Task: estimate the r2SCAN result for Ag2 O3 Si1 (space group P21/m) (same cell size and shape as Ag2CO3).
Answer: frequency of the lowest Γ-point optical mode (negative values denote imaginary frequencies) 43.71 cm-1

Task: estimate the PBEsol result for Hf1 O6 Sn2 Zr1 (space group P4/mmm).
Answer: E_f -2.5 eV atom⁻¹

Task: estimate the SCAN result for Cu1 Ga1 O1 Te1 (space group P3m1) (under 4.5 GPa).
Answer: density of states within about 0.2 eV of the Fermi energy 0.437 states/eV per atom and average Fermi velocity 4.926 10⁵ m/s

Q: What does PBE give for Mg3 O4 Zn1 (space group P4/mmm)?
A: The cell length a is 3.022 Å, the length of lattice vector c is 8.537 Å, the theoretical density is 4.308 g/cc and the mean nearest-neighbour distance is 2.124 Å.

Q: What does r2SCAN give for K4 O6 Sb1 Ta1 (space group P3) (-1.5% strain applied along the [0001] axis)?
A: The cell volume per atom is 17 Å³ per atom.

Q: What does LDA give for Al1 B1 N2 (space group P-3m1)?
A: The cell volume per atom is 11 Å³ per atom.

Q: What does PBE give for TiO2 (anatase) (+0.5% strain applied along the [110] axis)?
A: The ΔE vs. the undeformed cell is 0.136 meV atom⁻¹ and the uniaxial stress (+ tensile, − compressive) is 0.805 GPa.

Q: What does revPBE give for S5 Ta2 (space group I4/mmm) (remark: doubtful: it includes the strain energy of another functional's geometry)?
A: The total-energy difference E − E_C2/m is 158.4 meV atom⁻¹.

Q: What does PBE give for Au1 Ni2 Sn1 (space group Cmcm) (-1.2% strain applied along the [100] axis)?
A: The density of states within about 0.2 eV of the Fermi energy is 0.542 states/eV per atom.

Q: What does PBEsol give for TlSnF3 (space group Pm-3m) (at 3 GPa)?
A: The cell length a is 4.544 Å, the theoretical density is 6.728 g/cc, the mean nearest-neighbour distance is 2.460 Å, the shortest center-to-vertex distance in the Sn coordination polyhedron is 2.272 Å, the d_max from Sn to its first coordination shell is 2.272 Å and the volumetric strain is -5.739 %.

Q: What does LDA give for Bi1 Hf2 Na1 O6 (space group R3) (under 4 GPa)?
A: The cell length a is 5.583 Å, the length of lattice vector c is 13.88 Å, the theoretical density is 9.109 g/cc, the mean nearest-neighbour distance is 2.080 Å and the average Hf-site bond length (6 nearest neighbors) is 2.053 Å.

Task: estimate the PBEsol result for La4 O12 Ti3 (space group R-3).
Answer: electron effective mass 1.60 mₑ